DFT results

At the DD-RSH-CAM level, Re on the In site (Re_In) in ordered In0.125Al0.875N [Cm, No. 8] (alloy with ordered site occupancies) shows a nearest-neighbor Re-N distance (charge state +4) of 1.80 Å, a magnitude of the Re displacement from its lattice site for defect charge +4 of 0.04 Å, a nearest-neighbor Re-N distance (charge state +3) of 1.84 Å, a magnitude of the Re displacement from its lattice site for defect charge +3 of 0.05 Å, a nearest-neighbor Re-N distance (charge state +2) of 1.90 Å and a magnitude of the Re displacement from its lattice site for defect charge +2 of 0.07 Å.